Simulation summary

Within HSE06+D3(BJ), a 2D sheet of BiSbBr<sub>6</sub> (space group C2, monoclinic) (2 layers) is found to have a valence band maximum below the vacuum level of 7.25 eV. Within DFT-PBEsol, the (110) surface of ThS (space group Fm-3m) (6.0 Å film) is found to have a γ<sub>surf</sub> of 1.41 J m-2. Within DFT-r2SCAN, ordered Si<sub>0.5</sub>Ge<sub>0.5</sub>(001) (space group C2/m, monoclinic) (6.7 Å film, hydrogen-capped) is found to have a valence band maximum below the vacuum level of 5.18 eV. Within DFT-HSE06, CdIn<sub>4</sub>As<sub>4</sub>S(11-20) (space group R3m, rhombohedral) (6.5 Å film) is found to have a valence band maximum below the vacuum level of 5.40 eV. Within DFT-PBE, cubic strontium difluoride(111) (space group Fm-3m, cubic) (6.8 Å film) is found to have an average nearest-neighbor distance of 2.504 Å, a slab thickness d between the centres of the outermost atoms of 5.010 Å and a shortest interatomic distance of 2.490 Å. Within HSE06@PBE, alpha-gallium sesquioxide(10-11) (4.1 Å film) is found to have a valence band maximum below the vacuum level of 8.42 eV. A 2D sheet of MnBi<sub>2</sub>Te<sub>4</sub> (space group R-3m, rhombohedral) (2 layers) was studied in DFT (LDA), where its E<sub>vac</sub> − E<sub>CBM</sub> equals 4.24 eV. Within MACE-MPA-0 (machine-learned potential), TiAlO3 (space group R3c) is found to have an atomic volume of 9.6 Å^3/atom. Within DFT-PBE, ordered NaTa<sub>0.5</sub>Nb<sub>0.5</sub>O<sub>3</sub> (space group C2, monoclinic) is found to have an atomic volume of 14.0 Å^3/atom. L12 PtNi<sub>3</sub> (space group Pm-3m, cubic) was studied in DFT-PBEsol, where its formation energy equals -0.07 eV atom⁻¹. ordered W<sub>0.25</sub>Mo<sub>0.75</sub>Se<sub>0.5</sub>Te<sub>1.5</sub> (space group Pm, monoclinic) was studied in PBE+D3(BJ), where its electronic DOS in a window of about ±0.4 eV centered on the Fermi energy equals 0.346 states/eV per atom. Within DFT-PBEsol, Nb<sub>2</sub>WMo<sub>2</sub> (space group R-3m, rhombohedral) is found to have an atomic volume of 16.2 Å^3/atom.